Task: estimate the r2SCAN+rVV10 result for Hf3Te2Se4 (P31m).
Answer: D_calc 7.46 g/cm^3, ΔE vs. competing phases 9 meV/atom and cohesion energy 5.33 eV atom⁻¹

Q: What does r2SCAN+U give for Cu2HgO2 (C2/m)?
A: The D_calc is 8.12 g/cm^3 and the ΔE vs. competing phases is 154 meV/atom.

Q: What does r2SCAN+U give for La2Np3O8Se (P-3m1)?
A: The D_calc is 8.91 g/cm^3 and the ΔE vs. competing phases is 26 meV/atom.

Q: What does r2SCAN+U give for gallium vanadate (P3121)?
A: The D_calc is 3.31 g/cm^3 and the ΔE vs. competing phases is 20 meV/atom.

Q: What does r2SCAN give for GdFeNi2 (Cm)?
A: The D_calc is 9.21 g/cm^3, the ΔE vs. competing phases is 17 meV/atom, the cohesion energy is 4.73 eV atom⁻¹ and the DOS(E_F) is 0.70 per eV per atom.

Task: estimate the HSE06 result for In8Sn2O15 (C2/c).
Answer: D_calc 7.17 g/cm^3 and ΔE vs. competing phases 106 meV/atom

Task: estimate the r2SCAN+U result for KTiO2 (I-42d).
Answer: D_calc 3.12 g/cm^3 and ΔE vs. competing phases 92 meV/atom

Task: estimate the PBEsol result for AcHg2 (Imma).
Answer: D_calc 12.55 g/cm^3 and DOS(E_F) 0.89 per eV per atom

Q: What does r2SCAN give for AlF3 (P4/nmm)?
A: The D_calc is 2.98 g/cm^3, the ΔE vs. competing phases is 23 meV/atom and the cohesion energy is 5.40 eV atom⁻¹.
Experimentally, AlF3 (R-3c) has a density of 3.07 g/cm³ (288 to 298 K) and a cohesive energy of 2067.5 kJ/mol (298.15 K, enthalpy of atomisation at 298 K).

Q: What does r2SCAN+rVV10 give for Li2InGa2Ge2As (P3m1)?
A: The D_calc is 5.07 g/cm^3 and the ΔE vs. competing phases is 27 meV/atom.

Task: estimate the r2SCAN result for NaSr4Sc2B8O18ICl2 (P42nm).
Answer: D_calc 3.55 g/cm^3 and cohesion energy 6.24 eV atom⁻¹

Q: What does r2SCAN give for KTaW2Si6N12 (P-62m)?
A: The D_calc is 5.79 g/cm^3, the ΔE vs. competing phases is -27 meV/atom and the cohesion energy is 6.18 eV atom⁻¹.

Task: estimate the r2SCAN result for Mg4Zr13O30 (P-1).
Answer: D_calc 5.31 g/cm^3, ΔE vs. competing phases 84 meV/atom and cohesion energy 7.05 eV atom⁻¹

Q: What does r2SCAN give for Sr4Ga7Al3Ge13 (P-43n)?
A: The D_calc is 5.09 g/cm^3, the ΔE vs. competing phases is 35 meV/atom, the cohesion energy is 3.58 eV atom⁻¹ and the DOS(E_F) is 0.47 per eV per atom.

Q: What does r2SCAN+rVV10 give for CuHg2GaTe4 (Pmn21)?
A: The D_calc is 7.09 g/cm^3, the ΔE vs. competing phases is 15 meV/atom and the cohesion energy is 2.56 eV atom⁻¹.

Task: estimate the r2SCAN result for Hf3C2N (C2/m).
Answer: D_calc 13.01 g/cm^3, ΔE vs. competing phases -4 meV/atom, cohesion energy 7.94 eV atom⁻¹ and DOS(E_F) 0.17 per eV per atom

Q: What does r2SCAN give for RuSiSe (Pmn21)?
A: The D_calc is 6.99 g/cm^3, the ΔE vs. competing phases is 172 meV/atom and the cohesion energy is 4.92 eV atom⁻¹.

Q: What does r2SCAN give for LiNb2O4 (Pnnm)?
A: The D_calc is 5.44 g/cm^3, the ΔE vs. competing phases is 103 meV/atom, the cohesion energy is 6.27 eV atom⁻¹ and the DOS(E_F) is 0.46 per eV per atom.

Q: What does r2SCAN give for NaTa3N5 (Cmcm)?
A: The D_calc is 9.98 g/cm^3, the ΔE vs. competing phases is 40 meV/atom, the cohesion energy is 6.58 eV atom⁻¹ and the DOS(E_F) is 0.25 per eV per atom.

Q: What does r2SCAN give for InAlN2 (P-4m2)?
A: The D_calc is 5.51 g/cm^3, the ΔE vs. competing phases is 81 meV/atom and the cohesion energy is 4.68 eV atom⁻¹.

Task: estimate the r2SCAN result for Li3GaH (Pm-3m).
Answer: D_calc 2.41 g/cm^3, ΔE vs. competing phases 143 meV/atom, cohesion energy 2.22 eV atom⁻¹ and DOS(E_F) 0.25 per eV per atom

Q: What does r2SCAN give for LaNiGa2 (I41/amd)?
A: The D_calc is 7.08 g/cm^3, the ΔE vs. competing phases is -6 meV/atom, the cohesion energy is 4.24 eV atom⁻¹ and the DOS(E_F) is 0.66 per eV per atom.

Q: What does r2SCAN+rVV10 give for OsOBr2 (Immm)?
A: The D_calc is 7.32 g/cm^3, the ΔE vs. competing phases is -51 meV/atom and the cohesion energy is 4.20 eV atom⁻¹.

Q: What does r2SCAN give for BaRu3Ge2 (P6/mmm)?
A: The D_calc is 8.74 g/cm^3, the ΔE vs. competing phases is 269 meV/atom, the cohesion energy is 4.96 eV atom⁻¹ and the DOS(E_F) is 0.50 per eV per atom.